Calculated properties

Within r2SCAN, nickel zinc arsenide (Ni7ZnAs2) (space group I4/mmm, No. 139) is found to have an average Bader volume of Ni of 11.7 Å^3, an average Bader volume of Zn of 10.8 Å^3 and an average Bader volume of As of 15.1 Å^3.